Within harmonic transition-state theory on rev-vdW-DF2, the reaction Ru(chd)(CO)* → Ru(chd)* + CO* on Ru(10-11) (chd: 1,3-cyclohexadiene) (remark: this method missed its lab check on barriers; an adsorbate's ring lies on the surface, and has nearly left its metal; the barrier may be far too high, as the path may not begin at the reactant's lowest pose) is found to have a log10(kf/s⁻¹) at 200 °C of 7.0, a log10(kf/s⁻¹) at 300 °C of 8.1, a log10(kf/s⁻¹) at 400 °C of 8.9 and a lg(k_rev/s⁻¹) at 300 °C, site-normalised, unit coverages of 9.3.
Within r2SCAN-D4/SMD//B3LYP-D4, the aqueous cleavage of the Si-N bond of Si(NH2)2(OH)-N(SiH3)2 (a cluster model of silicon nitride) by HO2⁻ (keeping its O-O bond) (3 further explicit waters, etchant at 1 mol/L, associative path) (remark: this method missed its lab check; in ωB97M-V/SMD it lies below a neighboring minimum, so is no barrier from that side) is found to have a G_rel of the 2nd TS (H transfer, 25 °C, reference: reactants at infinite separation) of 31.7 kJ mol⁻¹.